DFT results

Q: What does GGA-PBEsol give for a neutral O interstitial defect in ordered Ga0.7Al0.3 [P-1] (supercell of 30 atoms) (remark: doubtful)?
A: The DOS within ~0.4 eV of EF is 0.344 states/eV per atom.

Task: estimate the SOGGA11 result for a neutral Sb-site vacancy (site 3 of 3) in Pd3CaSr2Sb4 [P-4m2] (supercell of 30 atoms).
Answer: DOS within ~0.4 eV of EF 0.424 states/eV per atom

Task: estimate the r2SCAN+SOC result for In replacing Si in CoSi4 [I4/mmm] (substitution level 1/20).
Answer: DOS within ~0.4 eV of EF 0.259 states/eV per atom

Task: estimate the GGA-PBEsol result for Ru replacing Nb (site 2 of 2) in IrNb [Pmma] (substitution level 1/12).
Answer: DOS within ~0.4 eV of EF 0.784 states/eV per atom